compound; system; functional; remark; result
amorphous InGaZnO4; "In atom (neighbours O at 2.11, 2.17, 2.20, 2.25 and 2.30 Å; H at 1.92 Å; nearest metal Ga at 3.11 Å; 1.92 Å from the defect) at an O vacancy holding one H (charge +1; as H on metal; the missing O was bonded to 3 In and 1 Ga; nearest metals In at 2.2 Å, Ga at 2.3 Å, In at 2.3 Å, In at 2.7 Å and Ga at 3.6 Å)"; r2SCAN ΔSCF; "not checked against measurements; a learned potential made the glass; without the cell's charged background, about 0.2 eV higher per unit of positive charge"; In 3d core-level binding energy shift relative to the In average in the defect-free film -0.06 eV
amorphous 5:1:3 indium-gallium-zinc oxide; "In atom (with a share of the trapped electrons; neighbours O at 2.17, 2.19 and 2.27 Å; nearest metal Zn at 2.76 Å; 1.35 Å from the defect) at an O vacancy (charge 0; the missing O was bonded to 2 In and 2 Zn; nearest metals In at 1.4 Å, Zn at 1.8 Å, Zn at 2.6 Å, In at 2.6 Å and Zn at 3.1 Å)"; HSE06 ΔSCF on r2SCAN geometries; "not checked against measurements; a learned potential made the glass"; In 3d core-level binding energy shift relative to the In average in the defect-free film 0.03 eV
amorphous In2O3; "In atom (with a share of the trapped electrons; neighbours O at 2.11, 2.24, 2.24 and 2.27 Å; nearest metal In at 2.87 Å; 3.12 Å from the defect) at interstitial H (charge -1; as a hydroxyl; nearest metals In at 2.6 Å, In at 2.7 Å, In at 3.0 Å, In at 3.1 Å and In at 3.2 Å)"; r2SCAN ΔSCF; "not checked against measurements; a learned potential made the glass; it may ionize in a larger cell; metals trap two of the electrons, and in HSE06 such forms are almost never as stable as charge +1; includes a lasting rearrangement of the glass; without the cell's charged background, about 0.2 eV higher per unit of positive charge"; In 3d core-level binding energy shift relative to the In average in the defect-free film -0.24 eV
amorphous 2:2:1 indium-gallium-zinc oxide; "In atom (neighbours O at 2.08, 2.18, 2.19 and 2.22 Å; H at 1.76 Å; nearest metal In at 3.30 Å; 1.76 Å from the defect) at interstitial H (charge -1; as H on metal; nearest metals In at 1.8 Å, In at 2.0 Å, Ga at 2.8 Å, In at 3.1 Å and Zn at 3.2 Å)"; LAK ΔSCF on r2SCAN geometries; "not checked against measurements; a learned potential made the glass; usually not the lowest form at this charge; without the cell's charged background, about 0.2 eV higher per unit of positive charge"; In 3d core-level binding energy shift relative to the In average in the defect-free film 0.01 eV
amorphous 4:1:1 indium-gallium-zinc oxide; "In atom (neighbours O at 2.13, 2.17, 2.21, 2.22, 2.23 and 2.25 Å; nearest metal Zn at 3.07 Å; 2.38 Å from the defect) at interstitial H (charge +1; as a hydroxyl; nearest metals In at 2.4 Å, In at 2.6 Å, In at 2.7 Å, Zn at 2.7 Å and In at 3.1 Å)"; LAK ΔSCF on r2SCAN geometries; "not checked against measurements; a learned potential made the glass; without the cell's charged background, about 0.2 eV higher per unit of positive charge"; In 3d core-level binding energy shift relative to the In average in the defect-free film 0.34 eV
amorphous InZnO_x (In/Zn = 2/1); "In atom (with a share of the trapped electrons; neighbours O at 2.14, 2.26, 2.27 and 2.40 Å; nearest metal In at 2.94 Å; 3.17 Å from the defect) at interstitial H (charge -1; as a hydroxyl; nearest metals In at 2.6 Å, Zn at 2.7 Å, In at 2.7 Å, In at 2.7 Å and Zn at 2.8 Å)"; HSE06 ΔSCF on r2SCAN geometries; "not checked against measurements; a learned potential made the glass; it may ionize in a larger cell; metals trap two of the electrons, and in HSE06 such forms are almost never as stable as charge +1; without the cell's charged background, about 0.2 eV higher per unit of positive charge"; In 3d core-level binding energy shift relative to the In average in the defect-free film -0.54 eV
amorphous 1:2:1 indium-gallium-zinc oxide; "In atom (with a share of the trapped electrons; neighbours O at 2.11, 2.19, 2.34 and 2.43 Å; H at 2.22 Å; nearest metal Ga at 2.60 Å; 2.13 Å from the defect) at an O vacancy holding one H (charge -1; as H on metal; the missing O was bonded to 1 In, 1 Ga and 1 Zn; nearest metals Ga at 1.7 Å, In at 2.1 Å, Zn at 2.5 Å, Ga at 2.9 Å and Ga at 3.1 Å)"; LAK ΔSCF on r2SCAN geometries; "not checked against measurements; a learned potential made the glass; it may ionize in a larger cell; metals trap two of the electrons, and in HSE06 such forms are almost never as stable as charge +1; without the cell's charged background, about 0.2 eV higher per unit of positive charge"; In 3d core-level binding energy shift relative to the In average in the defect-free film -0.62 eV
amorphous InZnO_x (In/Zn = 1/1); "In atom (with a share of the trapped electrons; neighbours O at 2.16, 2.17 and 2.25 Å; nearest metal In at 2.93 Å; 4.36 Å from the defect) at interstitial H (charge -1; as a hydroxyl; nearest metals Zn at 2.5 Å, In at 2.6 Å, In at 2.7 Å, Zn at 2.8 Å and In at 2.8 Å)"; r2SCAN ΔSCF; "not checked against measurements; a learned potential made the glass; it may ionize in a larger cell; metals trap two of the electrons, and in HSE06 such forms are almost never as stable as charge +1; includes a lasting rearrangement of the glass; without the cell's charged background, about 0.2 eV higher per unit of positive charge"; In 3d core-level binding energy shift relative to the In average in the defect-free film -0.46 eV
amorphous InGaO_x (In/Ga = 2/1); "In atom (with a share of the trapped electrons; neighbours O at 2.09, 2.14, 2.17 and 2.37 Å; nearest metal Ga at 2.91 Å; 1.74 Å from the defect) at an O vacancy (charge 0; the missing O was bonded to 1 In and 2 Ga; nearest metals In at 1.7 Å, Ga at 1.8 Å, Ga at 2.5 Å, Ga at 3.3 Å and In at 3.4 Å)"; HSE06 ΔSCF on r2SCAN geometries; "not checked against measurements; a learned potential made the glass; includes a lasting rearrangement of the glass"; In 3d core-level binding energy shift relative to the In average in the defect-free film -0.25 eV
amorphous 10:1:1 indium-gallium-zinc oxide; "In atom (neighbours O at 2.09, 2.12, 2.15, 2.23 and 2.34 Å; H at 1.86 Å; nearest metal In at 3.19 Å; 1.86 Å from the defect) at interstitial H (charge -1; as H on metal; nearest metals In at 1.9 Å, In at 2.2 Å, In at 2.5 Å, In at 3.4 Å and In at 3.6 Å)"; r2SCAN ΔSCF; "not checked against measurements; a learned potential made the glass; usually not the lowest form at this charge; includes a lasting rearrangement of the glass; without the cell's charged background, about 0.2 eV higher per unit of positive charge"; In 3d core-level binding energy shift relative to the In average in the defect-free film -0.57 eV
amorphous InGaO_x (In/Ga = 3/1); "In atom (neighbours O at 2.06, 2.07, 2.11, 2.19 and 2.26 Å; nearest metal Ga at 3.04 Å), defect-free, quenched sample 4"; HSE06 ΔSCF on r2SCAN geometries; "not checked against measurements; a learned potential made the glass"; In 3d core-level binding energy shift relative to the In average in the defect-free film 0.16 eV
amorphous In-Ga-Zn oxide (In:Ga:Zn = 3:1:1); "In atom (with a share of the trapped electrons; neighbours O at 2.17, 2.17, 2.18 and 2.40 Å; nearest metal Zn at 2.75 Å; 1.66 Å from the defect) at an O vacancy (charge 0; the missing O was bonded to 2 In and 2 Zn; nearest metals In at 1.7 Å, Zn at 2.1 Å, In at 2.2 Å, Zn at 2.6 Å and Ga at 3.2 Å)"; r2SCAN ΔSCF; "not checked against measurements; a learned potential made the glass"; In 3d core-level binding energy shift relative to the In average in the defect-free film -0.26 eV
amorphous InZnO_x (In/Zn = 1/5); "In atom (with a share of the trapped electrons; neighbours O at 2.09, 2.18, 2.24 and 2.38 Å; nearest metal In at 2.80 Å; 2.05 Å from the defect) at an O vacancy holding one H (charge -1; as H on metal; the missing O was bonded to 3 In; nearest metals In at 2.1 Å, In at 2.1 Å, In at 2.3 Å, In at 3.5 Å and Zn at 3.5 Å)"; LAK ΔSCF on r2SCAN geometries; "not checked against measurements; a learned potential made the glass; it may ionize in a larger cell; metals trap two of the electrons, and in HSE06 such forms are almost never as stable as charge +1; without the cell's charged background, about 0.2 eV higher per unit of positive charge"; In 3d core-level binding energy shift relative to the In average in the defect-free film -0.61 eV
amorphous 2:1:1 indium-gallium-zinc oxide; "In atom (with a share of the trapped electrons; neighbours O at 2.17, 2.18 and 2.44 Å; H at 2.10 Å; nearest metal In at 3.03 Å; 1.89 Å from the defect) at an O vacancy holding one H (charge -1; as H on metal; the missing O was bonded to 2 In and 1 Ga; nearest metals In at 1.9 Å, Ga at 2.1 Å, In at 2.3 Å, Zn at 2.7 Å and Zn at 3.2 Å)"; LAK ΔSCF on r2SCAN geometries; "not checked against measurements; a learned potential made the glass; it may ionize in a larger cell; metals trap two of the electrons, and in HSE06 such forms are almost never as stable as charge +1; without the cell's charged background, about 0.2 eV higher per unit of positive charge"; In 3d core-level binding energy shift relative to the In average in the defect-free film -0.42 eV
amorphous In-Ga oxide (In:Ga = 1:1); "In atom (neighbours O at 2.05, 2.09, 2.16, 2.22 and 2.23 Å; nearest metal In at 3.29 Å; 1.92 Å from the defect) at an O vacancy (charge +2; the missing O was bonded to 3 In; nearest metals In at 1.9 Å, In at 2.3 Å, In at 2.4 Å, In at 3.1 Å and Ga at 3.2 Å)"; HSE06 ΔSCF on r2SCAN geometries; "not checked against measurements; a learned potential made the glass; without the cell's charged background, about 0.2 eV higher per unit of positive charge"; In 3d core-level binding energy shift relative to the In average in the defect-free film 0.17 eV
Al₂O₃ on indium-terminated (001) InP; "In atom (bonded to 4 P at 2.55 to 2.56 Å; 9.4 Å into the InP from the interface) in a stack"; PBEsol ΔSCF on HSE06 geometries; "atoms' shifts narrowly missed their lab check; one small model of the interface"; "ΔBE(In 3d) vs. the InP interior mean 0.00 eV; initial-state component of the indium 3d chemical shift from the mean peak position inside the InP 0.00 eV; final-state part of the In 3d CLS (vs. InP interior mean) 0.00 eV"
amorphous InZnO_x (In/Zn = 1/3); "In atom (neighbours O at 2.07, 2.22, 2.27, 2.27 and 2.37 Å; H at 1.73 Å; nearest metal Zn at 2.90 Å; 1.73 Å from the defect) at an O vacancy holding one H (charge -1; as H on metal; the missing O was bonded to 3 In and 1 Zn; nearest metals In at 1.7 Å, Zn at 2.0 Å, Zn at 2.2 Å, Zn at 2.7 Å and Zn at 3.0 Å)"; LAK ΔSCF on r2SCAN geometries; "not checked against measurements; a learned potential made the glass; it may ionize in a larger cell; metals trap two of the electrons, and in HSE06 such forms are almost never as stable as charge +1; without the cell's charged background, about 0.2 eV higher per unit of positive charge"; In 3d core-level binding energy shift relative to the In average in the defect-free film -0.24 eV
amorphous 3:2:1 indium-gallium-zinc oxide; "In atom (with a share of the trapped electrons; neighbours O at 2.13, 2.23, 2.26 and 2.34 Å; nearest metal In at 2.85 Å; 2.78 Å from the defect) at interstitial H (charge -1; as a hydroxyl; nearest metals Zn at 2.6 Å, Ga at 2.6 Å, In at 2.8 Å, Ga at 2.9 Å and Zn at 3.3 Å)"; r2SCAN ΔSCF; "not checked against measurements; a learned potential made the glass; metals trap two of the electrons, and in HSE06 such forms are almost never as stable as charge +1; includes a lasting rearrangement of the glass; without the cell's charged background, about 0.2 eV higher per unit of positive charge"; In 3d core-level binding energy shift relative to the In average in the defect-free film -0.39 eV
amorphous In-Ga-Zn oxide (In:Ga:Zn = 2:1:2); "In atom (with a share of the trapped electrons; neighbours O at 2.10, 2.23, 2.36 and 2.37 Å; nearest metal Zn at 2.81 Å; 5.36 Å from the defect) at interstitial H (charge -1; as a hydroxyl; nearest metals Ga at 2.5 Å, Ga at 2.6 Å, Zn at 2.7 Å, Zn at 2.7 Å and Zn at 3.0 Å)"; LAK ΔSCF on r2SCAN geometries; "not checked against measurements; a learned potential made the glass; it may ionize in a larger cell; metals trap two of the electrons, and in HSE06 such forms are almost never as stable as charge +1; includes a lasting rearrangement of the glass; without the cell's charged background, about 0.2 eV higher per unit of positive charge"; In 3d core-level binding energy shift relative to the In average in the defect-free film -0.57 eV
amorphous 4:2:3 indium-gallium-zinc oxide; "In atom (neighbours O at 2.14, 2.16, 2.16, 2.27 and 2.34 Å; H at 1.99 Å; nearest metal Ga at 3.12 Å; 1.99 Å from the defect) at an O vacancy holding one H (charge +1; as H on metal; the missing O was bonded to 3 In; nearest metals In at 2.1 Å, In at 2.2 Å, In at 2.4 Å, In at 3.1 Å and In at 3.2 Å)"; LAK ΔSCF on r2SCAN geometries; "not checked against measurements; a learned potential made the glass; without the cell's charged background, about 0.2 eV higher per unit of positive charge"; In 3d core-level binding energy shift relative to the In average in the defect-free film 0.27 eV
amorphous 3:1:2 indium-gallium-zinc oxide; "In atom (with a share of the trapped electrons; neighbours O at 2.07, 2.13, 2.27 and 2.34 Å; nearest metal In at 2.97 Å; 1.72 Å from the defect) at an O vacancy (charge 0; the missing O was bonded to 4 In; nearest metals In at 1.7 Å, In at 2.1 Å, In at 2.2 Å, In at 2.4 Å and Ga at 3.4 Å)"; HSE06 ΔSCF on r2SCAN geometries; "not checked against measurements; a learned potential made the glass; includes a lasting rearrangement of the glass"; In 3d core-level binding energy shift relative to the In average in the defect-free film -0.75 eV
amorphous 1:1:2 indium-gallium-zinc oxide; "In atom (neighbours O at 2.11, 2.15, 2.17, 2.20, 2.32 and 2.32 Å; nearest metal Zn at 3.11 Å), defect-free, quenched sample 4"; LAK ΔSCF on r2SCAN geometries; "not checked against measurements; a learned potential made the glass"; In 3d core-level binding energy shift relative to the In average in the defect-free film -0.01 eV
amorphous InZnO_x (In/Zn = 5/1); "In atom (with a share of the trapped electrons; neighbours O at 2.19, 2.24, 2.27, 2.29 and 2.40 Å; nearest metal In at 2.99 Å; 2.01 Å from the defect) at an O vacancy (charge 0; the missing O was bonded to 4 In; nearest metals In at 1.8 Å, In at 2.0 Å, In at 2.8 Å, In at 2.8 Å and In at 3.7 Å)"; LAK ΔSCF on r2SCAN geometries; "not checked against measurements; a learned potential made the glass; the structure isn't a minimum in HSE06; it may ionize in a larger cell; includes a lasting rearrangement of the glass"; In 3d core-level binding energy shift relative to the In average in the defect-free film -0.74 eV
amorphous 2:1:3 indium-gallium-zinc oxide; "In atom (with a share of the trapped electrons; neighbours O at 2.11, 2.13 and 2.17 Å; nearest metal Zn at 2.63 Å; 1.23 Å from the defect) at an O vacancy (charge 0; the missing O was bonded to 1 In and 2 Zn; nearest metals In at 1.2 Å, Zn at 2.3 Å, Zn at 2.4 Å, In at 3.0 Å and Zn at 3.1 Å)"; r2SCAN ΔSCF; "not checked against measurements; a learned potential made the glass; includes a lasting rearrangement of the glass"; In 3d core-level binding energy shift relative to the In average in the defect-free film -0.03 eV
amorphous Al2O3 on amorphous InGa3Zn2O8; "In atom (bonded to 6 O at 2.09 to 2.38 Å; 6.5 Å into the amorphous InGa3Zn2O8 from the interface) in a stack"; HSE06 ΔSCF; "atoms' shifts narrowly missed their lab check; one small model of the interface"; indium 3d binding energy minus its average over the interior of the amorphous InGa₃Zn₂O₈ layer 0.36 eV
a-Al₂O₃ on a-InGaZnO₄; "In atom (bonded to 4 O at 2.08 to 2.16 Å and 1 F at 2.30 Å; bonded to the added F; 0.6 Å into the amorphous Al2O3 from the interface) at an O vacancy with added F (charge +1; 2.3 Å into the amorphous Al2O3 from the interface) in a stack"; r2SCAN ΔSCF on HSE06 geometries; "atoms' shifts narrowly missed their lab check; one small model of the interface; the band offset between the layers probably has the wrong sign"; In 3d core-level shift with respect to the mean binding energy in the interior of a-InGaZnO₄ without the defect 0.57 eV